Simulation summary

Li3Sb (Fm-3m), -1.6% biaxial strain in the (001) plane | PBEsol+D3(BJ) | effective mass of electrons: 0.36 m₀